{"formula": "an N vacancy with added 2 H near the interface of Al2O3 on GaN(0001)", "case": "0.9 Å into the GaN from interface 2, the N face, (000-1), of GaN against Al2O3", "xc": "HISS", "remark": "one site in one model; a metastable level in HSE06; the passivant doesn't stay bonded at the defect; includes a wider rearrangement of the stack; the defect moves or rebonds away from this site; an unsure charge correction; the same calculation in HSE06 missed its lab check", "energy of the +5/+4 transition level relative to the valence-band edge of GaN [eV]": 2.81}
{"formula": "gallium vacancy near the interface of SiO2 with the two polar faces of GaN", "case": "in the GaN, 3.3 Å away from interface 1 with SiO2, gallium face (0001)", "xc": "TASK", "remark": "one site in one model; one charge is only metastable; the defect moves or rebonds away from this site; the same calculation in HSE06 missed its lab check", "energy of the +4/+3 transition level relative to the valence-band edge of GaN [eV]": -0.76}